r2SCAN+rVV10 gives a free-standing (011) film of 8 cation layers cut from polar orthorhombic (Pca21) HfO2 (polar axis c, with 1 × (NH2⁻ added on the positive face and H⁺ added on the negative face) per 37 Å² cell) (remark: not checked against measurements) a deviation of the cation interplanar spacing d_7,8 from its bulk value (planes indexed from the surface with positive polarization charge) of -9.8 %.
rev-vdW-DF2 predicts that TiCp adsorbed on Si-terminated TiSi(210) (axes b < c < a) has a net adsorbate charge (Bader partitioning of the electron density) of 0.53 e, an adsorption-induced work function change at a coverage of one adsorbate per 0.97 nm² of -0.62 eV and a highest harmonic vibrational frequency of the adsorbate of 3148 cm^-1.
PBEsol predicts that vanadium (V, which isn't a vacancy) on Ta's site in Ta (space group Im-3m) has a local magnetic moment on the solute atom of 0.0 Bohr magnetons and a total magnetization change on defect formation of 0.0 Bohr magnetons.
optB88-vdW//rev-vdW-DF2 gives the reaction TiBr4(g) + 7/2 [AlCl3]2(g) + 13/2 H2(g) → Al3Ti(s) + 4 AlBrCl2(g) + 13 HCl(g) (remark: this method missed its lab check, putting depositions too far uphill) a ΔE_elec of reaction of 17.97 eV, a reaction Gibbs energy at 200 °C with all gaseous species at partial pressures of 1 bar of 13.31 eV, a reaction Gibbs energy at 300 °C with all gaseous species at partial pressures of 1 bar of 12.37 eV and a reaction Gibbs energy at 400 °C with all gaseous species at partial pressures of 1 bar of 11.45 eV.
DD-PBE0 predicts that the nitrogen-on-oxygen substitutional defect in amorphous indium-gallium-zinc oxide (In:Ga:Zn molar ratio of 2:2:1) (O site originally coordinated by four In atoms at 2.10, 2.11, 2.16 and 2.65 Å) (remark: a learned potential made the glass; not checked against measurements, and a related check on crystals missed; one site in one model) has a (+/−) transition level below the conduction band of 1.52 eV and a (+/−) transition level above the valence band of 1.85 eV.
HSE06 gives the fluorine-on-oxygen substitutional defect in amorphous indium-gallium-zinc oxide (In:Ga:Zn molar ratio of 2:1:1) (EF at the CBM, chemical potentials referenced to ½F2 and ½O2) (remark: a learned potential made the glass; not checked against measurements; some sites trap no further electrons) a site-to-site variation (standard deviation) of ΔHf for the defect with charge +1 of 0.39 eV.
scalar-relativistic CCSD(T) gives an isolated pair of neutral Ba and Hg atoms (lowest electronic state found, spin-unrestricted) (remark: unlike r2SCAN's) a difference between the numbers of majority- and minority-spin electrons at 2.8 Å of 0.00 and a difference between the numbers of majority- and minority-spin electrons at 3 Å of 0.00.
r2SCAN gives a Zn atom (bonded to 4 O; 2.31 Å from the defect) at an O vacancy holding two H (charge +2; as one H on metal and a hydroxyl; the missing O was bonded to 3 In and 1 Zn; nearest metals Zn at 1.9 Å, In at 2.0 Å, In at 2.3 Å, In at 2.9 Å and Zn at 3.7 Å) in In-Ga-Zn oxide (amorphous, 1:1:2 metal atomic ratio) (remark: not checked against measurements; a learned potential made the glass; without the cell's charged background, about 0.2 eV higher per unit of positive charge; with the core hole its sign may differ) a Zn 1s binding energy shift without final-state effects, relative to the Zn average in the defect-free film of 0.15 eV and a ΔEB(Zn 1s, initial state) with respect to the same site in the defect-free cell of 0.03 eV.
RPBE on r2SCAN geometries predicts that dissolved Ni in TaSi2 (space group P6222) (rich limits set by the pure elements or spontaneous vacancies, ignoring other compounds) (remark: not checked against measurements) has a Q_int (equilibrium, Ta-rich, from the most stable site) of 3.64 eV and a Q_int (equilibrium, Si-rich, from the most stable site) of 2.98 eV.
HSE06 gives C-site Au in zinc-blende SiC a ZPL for capture of a valence-band hole (initial charge state +2) of 1.26 eV, a relaxation energy for hole capture in charge state +2 of 0.30 eV, a ⟨ħω⟩ (h⁺ capture, initial q = +2) of 73 meV, a classical NMP hole-capture barrier (initial charge state +2) of 0.76 eV, a luminescence band maximum for radiative capture of a hole by the defect with charge +2 of 0.96 eV and a luminescence band width at 300 K for capture of a hole by the defect with charge +2 of 0.37 eV.
optB88-vdW//rev-vdW-DF2 predicts that the dissociation of adsorbed CCHC to adsorbed CHC and C on the Rh(111) surface with atomic oxygen preadsorbed at a coverage of 13.9 nm⁻² (in-plane cell area 1.01 nm²) (remark: the same calculation in rev-vdW-DF2 missed its lab check on clean surfaces' barriers; the surface itself rearranges; the layer rearranges into a higher form than its reference, and a lower one may exist; an adsorbed state may be short-lived; the saddle has no imaginary mode on a rigid slab; the barrier may be too low, as DFT didn't follow the whole path) has a reaction barrier measured from the adsorbed reactant of 2.03 eV.
r2SCAN predicts that rock salt ZnO with Cd on 4.17% of the cation sites (stress-free, one quasi-random Zn46Cd2O48 cell) (remark: the same calculation in HSE06 missed its lab check) has a computed band gap (counting any defect levels) of 1.35 eV.
rev-vdW-DF2 gives Co(CH3C(CH2)CH3)Cl adsorbed on Al/Co-terminated CoAl(110) a length of the C–H bond in the adsorbed state of 1.15 Å, a largest C-C bond length inside the adsorbate of 1.51 Å and a length of the Co–Cl bond in the adsorbed state of 2.16 Å.
ωB97M-V without VV10//ωB97X-D3(BJ) predicts that gaseous CH2tBu (name: neopentyl radical) (remark: not checked against measurements) has a static isotropic electronic polarizability α_iso of 9.77 Å^3.
LAK on r2SCAN geometries predicts that an In atom (bonded to 6 O at 2.09 to 2.40 Å) in amorphous InGaZnO4 (cooled at 3 K/ps) (defect-free, quenched sample 3) (remark: such values missed their lab check, which had only other elements; a learned potential made the glass) has a ¹¹⁵In quadrupole coupling C_Q (eQV_zz/h) of 197 MHz.
transition-state theory on r2SCAN+rVV10 gives the reaction [C4H9S]* + Hf(NMe2)4 → NMe2* + [C4H9S]Hf(NMe2)3 (Hf(NMe2)4 = tetrakis(dimethylamido)hafnium) at a full inhibitor layer of butanethiol (bound by BuSH + OH* → C4H9S* + H2O; 3.1 per nm²), less one molecule per cell, on a-Ta2O5 (4.7 OH/nm²) (in-plane cell area 1.27 nm², pressure of the gas 10 Pa) (remark: not checked against measurements; no saddle was found; one patch of a glass that a learned potential made; the products lie above the transition state; the slab has a lower form; with estimated vibrations) a log10 of net reaction events per site per second at 150 °C, disregarding competing reactions of 4.1, a log10 of net reaction events per site per second at 250 °C, disregarding competing reactions of 4.0 and a log10 of net reaction events per site per second at 350 °C, disregarding competing reactions of 2.9.